Calculated properties

C19H14O2S3 in P-1, #2; HSE06; calculated lowest direct bandgap 2.69 eV; calculated band-gap energy (incl. SOC) 2.69 eV
K2B12F12·4H2O in P-1, #2; HSE06; calculated lowest direct bandgap 4.05 eV; calculated band-gap energy (incl. SOC) 4.05 eV